Sr<sub>3</sub>SeO<sub>6</sub> (space group P2<sub>1</sub>/c), for T = 300 K by DFT (r2SCAN) => wavenumber below which vibrational modes carry 50% of the heat current 60 cm-1, wavenumber below which vibrational modes carry 90% of the heat current 217 cm-1
MgMnTiS<sub>4</sub> (space group Imma), for T = 300 K by DFT (r2SCAN) => wavenumber below which vibrational modes carry 50% of the heat current 41 cm-1, wavenumber below which vibrational modes carry 90% of the heat current 133 cm-1
MgTa2O6 (space group P42/mnm), at 300 K by DFT (r2SCAN) => wavenumber below which vibrational modes carry 50% of the heat current 68 cm-1, wavenumber below which vibrational modes carry 90% of the heat current 227 cm-1
K2Pd(SO4)2 (space group P-1), at 300 K by DFT (r2SCAN) => wavenumber below which vibrational modes carry 50% of the heat current 39 cm-1, wavenumber below which vibrational modes carry 90% of the heat current 291 cm-1